DFT results

1. NbTiBa₂O₆ in P4/mmm, biaxially strained by -2% in the (001) plane: optB88-vdW DOS within ~0.2 eV of EF 0.208 states/eV per atom, energy relative to the unstrained structure 13.46 meV per atom, average of the two in-plane principal stresses (tension taken as positive) -7.876 GPa